At the DFT-r2SCAN level, RhPd6Ag (space group #123) shows a rigidity modulus of 63.6 GPa, a tensile modulus of 170 GPa, a Poisson's coefficient ν of 0.34, a calculated density of 11.7 g/cm³, a B of 176 GPa and an AU of 0.69.
According to r2SCAN+U, YBi2MnO6 (space group #1) has a rigidity modulus of 39.4 GPa, a tensile modulus of 99.6 GPa, a Poisson's coefficient ν of 0.26, a calculated density of 7.52 g/cm³, a B of 61.9 GPa and an AU of 1.1.
According to DFT-r2SCAN, Sr2Rh5InSi2 (space group #127) has a rigidity modulus of 31.9 GPa, a tensile modulus of 87.7 GPa, a Poisson's coefficient ν of 0.38, a calculated density of 8.14 g/cm³, a B of 117 GPa and an AU of 4.9.
According to DFT-r2SCAN, garnet-type Ca3In2Si3O12 has a rigidity modulus of 71.0 GPa, a tensile modulus of 183 GPa, a Poisson's coefficient ν of 0.29, a calculated density of 4.44 g/cm³, a B of 143 GPa and an AU of 0.11.
According to DFT-r2SCAN, CaLa2PtO6 (space group P21/c) has a rigidity modulus of 58.1 GPa, a tensile modulus of 154 GPa, a Poisson's coefficient ν of 0.33, a calculated density of 7.33 g/cm³, a B of 151 GPa and an AU of 0.62.
At the r2SCAN+rVV10 level, SrZn2Sb2 (space group P-3m1) shows a rigidity modulus of 17.5 GPa, a tensile modulus of 46.9 GPa, a Poisson's coefficient ν of 0.34, a calculated density of 5.73 g/cm³, a B of 49.7 GPa and an AU of 4.3.
At the r2SCAN+rVV10 level, RbTbSe2 (space group R-3m) shows a rigidity modulus of 26.0 GPa, a tensile modulus of 64.7 GPa, a Poisson's coefficient ν of 0.24, a calculated density of 5.52 g/cm³, a B of 41.8 GPa and an AU of 0.71.
At the DFT-r2SCAN level, CaPd2Sn (space group #194) shows a rigidity modulus of 33.8 GPa, a tensile modulus of 86.6 GPa, a Poisson's coefficient ν of 0.28, a calculated density of 7.44 g/cm³, a B of 59.8 GPa and an AU of 0.51.